Calculated properties

[r²SCAN+rVV10] clean (0001) surface of ruthenium, reaction Hf(OtBu)4 → Hf(OtBu)3* + OtBu* (Hf(OtBu)4 = tetrakis(tert-butoxo)hafnium), 1.57 nm² cell (remark: crowded by its periodic images; the saddle may be that of another motion): partial charge of the reacting Ru atom at the transition state from Bader analysis = 0.11 e, partial charge of the reacting Hf atom at the transition state from Bader analysis = 2.37 e, partial charge of the reacting O atom at the transition state from Bader analysis = -1.08 e